LaScY2O6 (space group R3) / GGA-PBE / cell volume per atom: 15 Å³ per atom
HgZnSe2 (space group R-3m) / PET-MAD-S 1.6 (machine-learned potential) / cell volume per atom: 21 Å³ per atom
HfZrN2 (space group P4/mmm), -0.8% biaxial strain in the (001) plane / PET-MAD-S 1.6 (machine-learned potential) / cell volume per atom: 12 Å³ per atom
ZrNb7 (space group P2/m) / GGA-PBEsol / cell volume per atom: 18 Å³ per atom
Ca2ZrTaO6 (space group P4/mmm) / GGA-PBEsol / cell volume per atom: 13 Å³ per atom
Ta2Nb2WC5 (space group R-3m), +2% biaxial strain in the (0001) plane / PET-MAD-S 1.6 (machine-learned potential) / cell volume per atom: 11 Å³ per atom
Pb2HfSnO6 (space group Fm-3m), at 4.5 GPa / r²SCAN / cell volume per atom: 13 Å³ per atom
SnZn2PAs (space group P4mm) / GGA-PBE / cell volume per atom: 23 Å³ per atom